Simulation summary

When a N–F defect pair (N(O)–F(O)) in α-aluminium oxide (charge -1, spin 1/2, about C1 symmetry, nucleus: O with 4 Al at 1.82 to 2.11 Å, 2.11 Å from the atom with the most spin) is calculated with r²SCAN on HSE06 geometries (remark: this charge is never the stable one; in a test radical the isotropic part was over 25% off the all-electron value), the ¹⁷O hyperfine coupling (Axx + Ayy + Azz)/3 is -89.4 MHz and the anisotropic part b of the ¹⁷O hyperfine interaction (A∥ = a_iso + 2b) is -5.03 MHz. When one Cl atom on free-standing graphene with a divacancy whose 4 rim atoms each carry one H is calculated with transition-state theory on HSE06-D3(BJ) on r²SCAN+rVV10 geometries (remark: not checked against measurements; the atom probably desorbs more easily than it passes; rough, by a factor of ten or more; no tunnelling), the decadic logarithm of the rate coefficient in s⁻¹ for surmounting the through-sheet barrier from the landing site at 25 °C is -55.2 and the decadic logarithm of the rate coefficient in s⁻¹ for surmounting the through-sheet barrier from the landing site at 400 °C is -17.8. When the band of the rock of CH3 bonded to N (mixed with the antisymmetric N-C stretch of CH3 bonded to N; the 4th highest in wavenumber of 4 such; one mode per cell) at the reacting site before the step NMe2* → MeN=CH2* + H* (earlier: NMe2 is adsorbed alone) on Mo(110) (clean) (lateral cell size 1.1 nm²) is calculated with r²SCAN+rVV10 (remark: such values missed their lab check in r2SCAN+rVV10), the band position (harmonic approximation) is 1022 cm-1 and the harmonic band position after H → D exchange is 795 cm-1. When AlH3(N(CH3)3) adsorbed on Al-terminated RuAl(100) precovered with 1.9 dmbd per nm² (1.61 nm² cell, dmbd: 2,3-dimethylbutadiene) is calculated with rev-vdW-DF2, the shortest adsorbate-surface Al-Al bond length is 2.60 angstrom, the minimum bond length from adsorbed-species aluminum to surface ruthenium is 2.69 angstrom, the minimum bond length from adsorbed-species hydrogen to surface aluminum is 1.75 angstrom, the aluminum–nitrogen bond length in the adsorbate is 2.10 angstrom, the carbon–nitrogen bond length in the adsorbate is 1.49 angstrom and the max. Al-H bond length (adsorbate) is 1.81 angstrom. We ran r²SCAN+rVV10//rev-vdW-DF2 on C2H5 adsorbed on Ir(111) precovered with 2.9 CH2CHCH2 per nm² (1.03 nm² cell) (remark: the same calculation in rev-vdW-DF2 missed its lab check on clean surfaces) and found that its E_form using CH4 gas and H2 gas as references is 0.98 eV and its weakening of adsorption relative to the clean surface (positive if weaker) is 0.20 eV. We ran optB88-vdW//rev-vdW-DF2 on Si3H8* → SiH3SiH2SiH2* + H* on Si-terminated IrSi(011) (b < a < c) with 5.1 F nm⁻² preadsorbed (simulation cell of 1.57 nm² in the surface plane) (remark: not checked against measurements; an adsorbed state may be short-lived; it may split as it lands) and found that its reaction energy E_rxn, non-interacting separate adsorbates is -1.14 eV. When subsurface interstitial Si under the Al-terminated Al3Ti(110) surface (1.4 Si atoms/nm², most stable site up to 2.15 Å deep) is calculated with BEEF-vdW on rescaled rev-vdW-DF2 geometries (remark: the same calculation in rev-vdW-DF2 missed its lab check on pure metals; metastable, as a structure with a displaced host atom lies over 1 eV lower; reference state: metastable, as a structure with a displaced host atom lies lower), the relative energy (on-surface silicon taken as zero) is 1.46 eV. When an O atom (bonded to 1 In and 2 Ga; 2.58 Å from the defect) at interstitial H (charge -1; as a hydroxyl; nearest metals Zn at 2.4 Å, Ga at 2.4 Å, Ga at 2.5 Å, Ga at 2.7 Å and In at 2.9 Å) in amorphous 3:2:1 indium-gallium-zinc oxide is calculated with HSE06 on r²SCAN geometries (remark: such values missed their lab check; a learned potential made the glass; metals trap two of the electrons, and in HSE06 such forms are almost never as stable as charge +1; includes a lasting rearrangement of the glass), the oxygen-17 quadrupolar coupling C_Q is 3.92 MHz. When OH⁻-mediated Zn–Te bond scission in the ZnTe model cluster Zn(OH)(H2O)2-TeH in water (3 additional explicit water molecules, 1 M etchant, hydrolysis) is calculated with B3LYP-D4/C-PCM (remark: this method missed its lab check; the metal has fewer neighbors than in many solids, so may react far more easily than its film; the metal may hold too few waters; ωB97M-V's barriers on metals are below measured ones), the free energy difference at 25 °C between the two points that fix the ωB97M-V barrier (upper minus lower) is 47.3 kJ mol⁻¹. When the etch step (*N)SiF3 + HCl(g) → *NH + SiClF3(g) (HCl breaking the last Si-N back bond; once the site has reacted with 2 HF) on β-Si3N4(0001) with 6.0 OH and 6.0 NH per nm² (1.50 nm² cell) is calculated with HSE06-D3(BJ)//r²SCAN+rVV10 with a ωB97M-V cluster correction (remark: not checked against measurements; the reference surface relaxed to a lower form; the surface is metastable, as it has a lower form), the E_rxn (non-interacting products minus non-interacting reactants) is -0.14 eV. When an O atom (bonded to 4 In; 2.95 Å from the defect) at an O vacancy (charge +2; the missing O was bonded to 2 In and 1 Ga; nearest metals Ga at 2.1 Å, In at 2.5 Å, In at 2.7 Å, In at 3.1 Å and In at 3.2 Å) in amorphous In-Ga oxide (In:Ga = 3:1) is calculated with r2SCAN meta-GGA (remark: such values missed their lab check; a learned potential made the glass; the sign means little, as η is near 1), the oxygen-17 quadrupolar coupling C_Q is -5.03 MHz and the electric-field-gradient (EFG) asymmetry η is 0.97. When a Zn–Hf defect pair (Zn(Ga)–Hf(In)) in monoclinic InGaZnO4 (indium gallium zinc oxide) (P2/m, monoclinic) (Ga and Zn ordered in rows, charge +1, spin 1/2, on the In site with 6 O at a mean 2.19 Å, about Cs symmetry, nucleus: O with 1 Ga at 1.95 Å and 3 In at 2.18 to 2.25 Å, 2.69 Å from the atom with the most spin) is calculated with r²SCAN on HSE06 geometries (remark: in a test radical the isotropic part was over 25% off the all-electron value), the ¹⁷O hyperfine coupling (Axx + Ayy + Azz)/3 is -2.62 MHz and the anisotropic part b of the ¹⁷O hyperfine interaction (A∥ = a_iso + 2b) is -6.15 MHz. We ran r2SCAN meta-GGA on a silicon vacancy close to the Si(001)/Al2O3 interface (4.6 Å from interface 1 into the Si, upper (001) Si face in contact with Al2O3, 4×Si bonds at the site, EF at Si valence-band top, chemical potential from Si) (remark: one site in one model; a nearby site is lower; a lower state of another sort isn't counted; includes a wider rearrangement of the stack; not converged with the cell's size; not checked against measurements) and found that its ΔHf (q = 0) is 3.23 eV and its ΔHf (q = -1) is 3.95 eV. We ran rev-vdW-DF2//r²SCAN+rVV10 on the reaction O-H* + Ta(NtBu)(NEt2)3 → O-Ta(NtBu)(NEt2)2* + HNEt2 (first ligand exchange) on hydroxylated (001) surface of monoclinic HfO2, bearing 7.6 bridging OH groups per square nanometre (1.06 nm² slab cell) (remark: r2SCAN+rVV10 missed its lab check on barriers; a lower path may exist; crowded by its periodic images) and found that its activation energy from the adsorbed state is 0.57 eV, its transition-state energy relative to the separated reactants is -0.83 eV and its activation energy of the reverse reaction starting from the adsorbed products is 0.67 eV. When a Li–Cu defect pair (Li(i)–Cu(Zn)) in wurtzite zinc(II) oxide (charge 0, atom: Li with 4 O at 1.86 to 2.17 Å, 1 Cu at 2.20 Å and 3 Zn at 2.44 to 2.61 Å, part of the defect) is calculated with r2SCAN meta-GGA, the ground-state Bader charge of Li is 0.83 e. We ran r2SCAN meta-GGA on an In atom (bonded to 6 O at 2.12 to 2.31 Å) in amorphous 5:1:3 indium-gallium-zinc oxide (defect-free quenched configuration #6) (remark: such values missed their lab check, which had only other elements; a learned potential made the glass; the sign means little, as η is near 1) and found that its ¹¹⁵In quadrupolar coupling constant C_Q is 181 MHz and its electric-field-gradient (EFG) asymmetry η is 0.99. We ran transition-state theory on PBEsol on a single Ti adatom at a square-microfacet (A-type) step on the Rh(111) surface (remark: the same calculation in r2SCAN+rVV10 missed its lab check on barriers; the prefactor is assumed, and may be tenfold off) and found that its step-down rate per path via exchange with a step-edge atom at 25 °C is 190000 s⁻¹, its step-down rate per path via exchange with a step-edge atom at 100 °C is 5.3e+06 s⁻¹, its step-down rate per path via exchange with a step-edge atom at 250 °C is 2.4e+08 s⁻¹ and its step-down rate per path via exchange with a step-edge atom at 400 °C is 2e+09 s⁻¹. When a Ge–Be defect pair (Ge(C)–Be(C)) in cubic diamond (carbon) (energetically preferred configuration in each charge state) is calculated with HSE06 hybrid DFT, the defect relaxation volume for q = 0 is 10.9 Å3, the dE_f/dε for biaxial strain in the (001) plane, tension positive, q = 0 is -565 meV/%, the strain sensitivity of the defect formation energy under [110] uniaxial tensile stress, signed minimum over orientations (q = 0) is -403 meV/% and the rate of change of the formation energy with uniaxial-stress tensile strain along [110], q = 0, highest value over orientations is -156 meV/%. When gaseous MnCp(CO)(NCMe)⁺ (cation of: (acetonitrile)(carbonyl)(cyclopentadienyl)manganese) is calculated with ωB97M-V//ωB97X-D3(BJ) (remark: a ground state's spin is unsure), the spin degeneracy of the electronic ground state is 6. When MgZnO2:Zr (space group Pmc2₁) with Zr substituting 6.25% of Zn, [Zr_Zn] = 1.3×10²¹ cm⁻³ (atomically ordered alloy, neutral dopants on a regular lattice, r2SCAN cell of the dopant-free crystal, SOC off) is calculated with TASK on r²SCAN geometries (remark: not checked against measurements; one dopant per cell can't show mixed charge states), the host-band free-carrier density normalised to the dopant density is 0.00. We ran HISS + one-dimensional multiphonon theory with HSE06 coupling on Ti-site Cr (Cr(Ti)) in anatase titania (total magnetic moment 1 μB for q = +1 and 2 μB for q = 0) (remark: other routes probably dominate; such values missed their lab check badly, and real capture can be far faster) and found that its σn (direct multiphonon, 300 K, q = +1) is 4.9e-21 cm². We ran BEEF-vdW on rescaled rev-vdW-DF2 geometries on Zr in place of one Ni atom in the top plane of the Ni-terminated δ-Ni2Si(100) surface (axes b < a < c) (remark: the same calculation in rev-vdW-DF2 missed its lab check on pure metals) and found that its energy of segregation from the corresponding site 4.4 Å deep to this site (negative if favorable) is -0.65 eV. When an In atom (with a share of the trapped electrons; neighbours O at 2.06, 2.14 and 2.15 Å; nearest metal In at 2.84 Å; 1.44 Å from the defect) at an O vacancy (charge 0; the missing O was bonded to 3 In; nearest metals In at 1.4 Å, In at 2.1 Å, In at 2.2 Å, Ga at 3.1 Å and Zn at 3.3 Å) in amorphous 2:3:1 indium-gallium-zinc oxide is calculated with HSE06 on r²SCAN geometries (remark: such values missed their lab check, which had only other elements; a learned potential made the glass), the ¹¹⁵In quadrupolar coupling constant C_Q is -210 MHz and the electric-field-gradient (EFG) asymmetry η is 0.08. We ran HSE06 on r²SCAN geometries on an H atom (neighbours Ga at 1.57 Å (which has 3 O); nearest O at 2.39 and 2.70 Å) at an O vacancy holding one H (charge 0; as H on metal; the missing O was bonded to 3 Ga; nearest metals Ga at 1.8 Å, Ga at 2.1 Å, Ga at 2.3 Å, Zn at 2.8 Å and Ga at 3.1 Å) in amorphous In-Ga-Zn oxide (In:Ga:Zn = 1:4:1) (remark: a learned potential made the glass; this form is never the stable one in HSE06) and found that its s contribution to the local spin moment in the PAW sphere is 0.001 electrons.